Calculations on strontium incorporated on the lanthanum sublattice in La6NbO12 (#148) (substitution level 1/12) with PET-MAD-S 1.6 (machine-learned potential) yield a substitution energy of 4.35 eV.
With r2SCAN meta-GGA, we obtain for the (10-10) surface of CoPtCu4 (P-3m1) (4.5 Å film) a mean nearest-neighbour distance of 2.426 angstrom, a z_max − z_min of the slab's atomic positions of 3.425 angstrom and a minimum nearest-neighbour distance of 2.298 angstrom.